Calculated properties

- uncovered (110) face of tantalum, surface Ta atom (bonded to 10 Ta, and to O of the adsorbate; 0.1 Å above the adsorbate-free surface's top heavy atom; one of 3 alike) beside reacted CO2 (split into CO (on Ta) and O (on Ta)), θ = 0.81 nm⁻²: RPBE ΔSCF on r2SCAN+rVV10 geometries (remark: other products may be lower) Ta 4f7/2 core-level binding energy relative to EF (calibrated against one experimental peak) 22.19 eV, Ta 4f7/2 relative binding energy (substrate line set to zero) 0.62 eV
- adsorbate-free cubic-phase TaN(100) with structural distortion, surface Ta atom (bonded to 5 N, and to I of the adsorbate; 0.6 Å below the adsorbate-free surface's top heavy atom; one of 2 alike) beside intact adsorbed SiH2I2, θ = 0.65 nm⁻²: r2SCAN ΔSCF on r2SCAN+rVV10 geometries (remark: its lab check passed, but had no case like this; the thin slab distorts; the surface is metastable, as it has a lower form; the slab is probably too thin, so it may be 0.4 eV off; its calibration, in a metal, may not carry over; at best metastable, as a reacted form is lower) Ta 4f7/2 core-level binding energy relative to EF (calibrated against one experimental peak) 23.88 eV